We ran r²SCAN-D4//ωB97X-D3(BJ) on the gas-phase dissociative ionization e⁻ + Al(NEtMe2) → Al + NEtMe2⁺ + 2 e⁻ (remark: not checked against measurements) and found that its minimum energy thermochemically required for the reaction at 0 K is 8.05 eV.